Computed values

diaspore (HAlO₂) in #62, (110) facet, t_film = 5.5 Å / MACE-MPA-0 (machine-learned potential) (remark: doubtful: the cells may differ in a second way, such as a distortion that only some of them made, so their differences needn't come from the stated change) / surface formation energy: 1.02 J/m²; vs experimental value: HAlO2 (boehmite, Cmcm): mean surface energy 0.5 J/m² (surface enthalpy)
orthorhombic Zr₂Sn₂GeC₃ in #35 / DFT (r2SCAN) / calculated band-gap energy: 0.00 eV
K₂RhF₆, (10-10) surface slab, around 10 Å in thickness / hybrid DFT (HSE06) / largest local magnetic moment (spin contribution): 0.794 μ_B
monoclinic SnBeS₂ in #8, 2D sheet, 2-layer / PET-OMAD-S+D3(BJ) (machine-learned potential) / energy of cleavage: 0.68 J/m²